Compound  Case  Theory  Remark  VBM of the upper half of the slab vs. vacuum [eV]  LUMO energy of the top half of the slab with respect to the vacuum level [eV]
initially clean, siloxane-terminated α-quartz SiO2(0001) surface after adsorption of 2.8 HCl molecules per nm²  1.44 nm² surface cell  r2SCAN+rVV10  a rebuilt layer, which a real surface needn't reach  -8.32  -2.17
initially adsorbate-free (10-10) face of β-Si3N4 following replacement of nitrogen by oxygen (2 N out and 3 O in per event, 3.0 events/nm²)  1.32 nm² surface cell  r2SCAN+rVV10  a rebuilt layer, which a real surface needn't reach; this coverage is unstable against its neighbours, or a lower structure was missed  -6.99  -3.08
amorphous HfO2 with F (rearranged, 1.7 HF adsorbed per nm²)  1.20 nm² surface cell  r2SCAN+rVV10  a rebuilt layer, which a real surface needn't reach; one patch of a glass that a learned potential made  -7.06  -2.71
rearranged configuration of a-Al2O3 with surface OH after HF adsorption at 0.9 molecules/nm²  1.11 nm² surface cell  HSE06//r2SCAN+rVV10  a rebuilt layer, which a real surface needn't reach; one patch of a glass that a learned potential made  -6.77  -1.48